formula  system  method  remark  result
NH3-mediated Hf–O bond hydrolysis in Hf(OH)3–OHf(OH)3 (HfO2 cluster model) in water  3 further explicit waters, etchant at 1 mol/L, hydrolysis  r²SCAN-D4/SMD//B3LYP-D4  this method missed its lab check; the change with temperature is unreliable; the metal has fewer neighbors than in many solids, so may react far more easily than its film; the metal may hold too few waters; ωB97M-V's barriers on metals are below measured ones; forms with a further bridge, which can be much lower, were left out  log10 of the Eyring rate constant per bond (s⁻¹) at 80 °C and 1 M etchant 4.9
amorphous In-Zn oxide (In:Zn = 1:3)  Zn atom (neighbours O at 1.94, 1.96 and 1.97 Å; H at 1.74 Å; nearest metal Zn at 3.03 Å; 1.74 Å from the defect) at an O vacancy holding one H (charge +1; as H on metal; the missing O was bonded to 1 In and 3 Zn; nearest metals Zn at 1.9 Å, In at 2.1 Å, Zn at 2.3 Å, Zn at 2.8 Å and Zn at 3.2 Å)  LAK ΔSCF on r²SCAN geometries  not checked against measurements; a learned potential made the glass; without the cell's charged background, about 0.2 eV higher per unit of positive charge  core-electron binding energy shift ΔCEBE of Zn 2p from the Zn mean in the defect-free film 0.39 eV
cyclo[CH(SiI3)CHCHCHCH](a) → Cp(a) + SiI3(a) step on a NiSi2(111) slab with Si termination  -  harmonic transition-state theory on rev-vdW-DF2  this method missed its lab check on barriers; a lower path, on which other bonds change too, may exist  log10 k_fwd (s⁻¹) at 200 °C -0.4; log10 k_fwd (s⁻¹) at 300 °C 2.3; log10 k_fwd (s⁻¹) at 400 °C 4.1; log10 of the reverse reaction rate per site in s⁻¹ at unit coverages and 300 °C -2.6; log10 of the reactive sticking coefficient at 300 °C -3.4
NO adsorbate on a clean RuAl(110) substrate  coverage 1.00 per nm², intact  vdW-DF2  at best metastable, as a reacted form is lower in r2SCAN+rVV10  shortest N_ads–Ru_surf bond distance 1.80 angstrom
amorphous ternary oxide containing indium and gallium in a mole ratio of 1 to 2  O atom (bonded to 2 In and 1 Ga at 1.82 to 2.15 Å) (the higher in coupling of 2 such), defect-free, quenched sample 2  LAK on r²SCAN geometries  such values missed their lab check; a learned potential made the glass  oxygen-17 quadrupolar coupling C_Q 4.60 MHz
amorphous ternary oxide containing indium and gallium in a mole ratio of 1 to 1  Ga atom (bonded to 5 O; 2.42 Å from the defect) at interstitial H (charge +1; as a hydroxyl; nearest metals Ga at 2.4 Å, In at 2.6 Å, In at 2.6 Å, In at 2.9 Å and In at 3.2 Å)  r2SCAN  such values missed their lab check; a learned potential made the glass  nuclear quadrupole coupling constant C_Q of ⁷¹Ga -26.2 MHz; asymmetry ηQ of the quadrupole coupling tensor 0.36
(0001) face of alpha-quartz SiO2 bearing 9.7 fluorine atoms per square nanometer  etch step (*O)2SiF2 + COF2(g) → (*O)SiF3 + *OCOF (COF2 breaking the Si-O back bond), 1.44 nm² cell  HSE06-D3(BJ)//r²SCAN+rVV10  not checked against measurements  adsorption energy of the pre-reaction complex (negative if exothermic) -0.21 eV; E(product) − E(separated reactants) 0.73 eV; reaction energy E_rxn of product formation at the best site located, referenced to infinitely separated reactants 0.61 eV
polar orthorhombic (space group No. 29) HfO2 co-substituted with La (12.5% of cation sites) and Ce (6.25% of cation sites) plus compensating O-site vacancies (3.12% of O sites)  stress-free, one quasi-random Hf26La4Ce2O62 cell, single domain, axis 1 the long one and 3 along the polarization as counted from fluorite  r2SCAN  not checked against measurements; the polar phase is strongly distorted  piezoelectric tensor component d33 -0.8 pm/V; piezoelectric tensor component d31 -3.0 pm/V; piezoelectric tensor component d32 -1.2 pm/V; piezoelectric tensor component d15 1.1 pm/V; piezoelectric tensor component d24 6.4 pm/V; d33,f of a substrate-clamped film along the c axis -2.07 pm/V